AgPS3 (space group C2/m), (010) surface, 10.1 Å film by GGA-PBEsol → computed smallest direct gap 1.630 eV
Ag-Cu-Al compound Ag₂CuAl₃ (space group P3m1), neutral Hᵢ, 24-atom simulation cell, with respect to the elemental phases by PET-OMAD-S (machine-learned potential) → formation energy 0.51 eV
RbLiO (space group P63/mmc), Pb substituting for Li, 1 in 8 by RPBE (remark: doubtful: it includes the strain energy of another functional's geometry) → substitution energy 2.42 eV
ScGa₂N₃ (scandium gallium nitride) (space group P3m1), neutral Liᵢ, 48-atom simulation cell, with respect to the elemental phases by WC (remark: doubtful: it includes the strain energy of another functional's geometry) → formation energy 1.97 eV
Sn4S5Se3 (space group R3m), neutral S-on-Se antisite, 24-atom cell by DFT-LDA → mean outward shift of the defect site's first shell of neighbours -0.010 Å, largest shift of a host atom 0.029 Å
Ti₃VCN (space group Imm2) by optB88-vdW → density of states within about 0.2 eV of the Fermi level 0.543 states/eV per atom
(1 0 0)-oriented monoclinic GaAlO₃ surface, 17.5 Å thick layer by PET-MAD-S 1.6 (machine-learned potential) → surface energy 0.84 J/m²
paraelectric LiTaO₃ by r2SCAN meta-GGA → computed band gap 3.65 eV [experiment: LiTaO3 (R3c): band gap 4.7 eV]
In₂GaAs₃ (indium gallium arsenide) (space group I-4m2), (1 0 0)-oriented surface, 4.2 Å thick layer by DFT-LDA → surface energy 0.57 J/m²
(1 0 0)-oriented Hg₂ZnSeTe₂ surface (space group Imm2), 8.8 Å thick layer by GGA-PBEsol → electron affinity 4.32 eV
ScInN₂ (scandium indium nitride) (space group R-3m), (11-20)-oriented surface, 8.2 Å thick layer by r2SCAN meta-GGA → electron affinity 3.72 eV
(11-20)-oriented Si₂CGe surface (space group P3m1), 3.5 Å thick layer by GGA-PBEsol → surface energy 0.79 J/m²
CsGaS2-mC16 (space group C2/c), (001) surface, 13.8 Å film by GGA-PBE → mean distance to the nearest neighbour 2.617 Å, distance between the film's outermost nuclei 12.76 Å, shortest distance between two atoms 2.142 Å
B20 RuGe (space group P213), (001) surface, 9.7 Å film by r2SCAN meta-GGA (remark: doubtful: it includes the strain energy of another functional's geometry) → surface energy 1.76 J/m²
SnSi3 (space group R3m), (11-20) surface, 8.1 Å film, hydrogen-capped by GGA-PBE → distance between the film's outermost nuclei other than H 6.376 Å, shortest distance between two atoms other than H 2.359 Å
wurtzite InP (space group P63mc), (10-10) surface, 14.5 Å film by HSE03 → ionization potential 5.42 eV [experiment: InP (phase not stated): ionisation energy 5.69 eV (photothreshold)]
TiSe₂ (titanium selenide), 2D sheet by RPBE → density of states within about 0.4 eV of the Fermi level 0.265 states/eV per atom
Au-Co-Sn compound AuCo₃Sn₄ (space group P2/m) by GGA-PBEsol → volume 17.7 Å³ per atom
HfZrS₂O₂ (space group Cmmm) by DFT-LDA (remark: doubtful: it includes the strain energy of another functional's geometry) → formation energy -2.61 eV per atom
beta-Si₃N₄ (space group P6₃/m) by GLLB-SC → computed band gap 7.25 eV [experiment: Si3N4 (amorphous): band gap 5.0 eV (approximate value)]
VTaNbC₃ (vanadium tantalum niobium carbide) (space group P-1), neutral v_C (next to 2 Nb, 1 Ta and 3 V), supercell of 24 atoms by GGA-PBEsol → mean outward shift of the defect site's first shell of neighbours 0.085 Å, largest shift of a host atom 0.134 Å
SiO2 (space group C2), neutral Cu interstitial, 36-atom cell by r2SCAN meta-GGA → net spin moment of the cell 1 μB, largest spin moment on one atom 0.260 μB
Ta₂O₅ (tantalum oxide) (space group Cmmm), (0 1 0)-oriented surface, 12.9 Å thick layer by GGA-PBE → ionization potential 5.54 eV
RuIr₂NiSi₈ (ruthenium iridium nickel silicide) (space group Pmmm) by GGA-PBEsol → volume 14.5 Å³ per atom